DFT results

At the harmonic transition-state theory on optB88-vdW//rev-vdW-DF2 level, H abstraction from CH3CH(CH3)OH* forming CH3C(CH3)OH* and H* on Ir(111) functionalized with 3.1 acac per nm² (1.61 nm² cell, acac: acetylacetonate) (remark: the same calculation in rev-vdW-DF2 missed its lab check on clean surfaces' barriers; the layer has a lower arrangement that the search missed; the layer rearranges into a higher form than its reference, and a lower one may exist; the search may have missed a lower arrangement of the layer; a lower path, on which other bonds change too, may exist; the barrier may be too low, as DFT didn't follow the whole path; may be too fast, as any rise to the separated fragments isn't counted) shows a log10(kf/s⁻¹) at 200 °C of -5.8, a log10(kf/s⁻¹) at 300 °C of -2.5, a log10(kf/s⁻¹) at 400 °C of -0.2 and a log10 of the reactive sticking coefficient at 300 °C, neglecting site blocking by the layer of -16.3.